According to LAK on r2SCAN geometries, an In atom (bonded to 5 O; 3.54 Å from the defect) at an O vacancy (charge +2; the missing O was bonded to 3 In and 1 Ga; nearest metals In at 2.0 Å, In at 2.2 Å, Ga at 2.8 Å, In at 2.8 Å and In at 3.5 Å) in non-crystalline InGaZnO4 formed by cooling at 270 kelvin per picosecond (remark: such values missed their lab check, which had only other elements; a learned potential made the glass; the structure isn't a minimum in HSE06; includes a lasting rearrangement of the glass) has a C_Q(¹¹⁵In) of 144 MHz.